Computed values

Calculations on Os replacing In (OsIn) in bixbyite In2O3 in Ia-3 (charge +1, spin 1, on the In site with 6 O at a mean 2.18 Å, about Ci symmetry, nucleus: In with 6 O at 2.11 to 2.22 Å, 3.83 Å from the atom with the most spin, mean of 2 alike) with PBEsol on HSE06 geometries yield an e²Qq/h of ¹¹⁵In of -136 MHz and a site spin magnetisation (Voronoi-cell integration) of 0.004 electrons.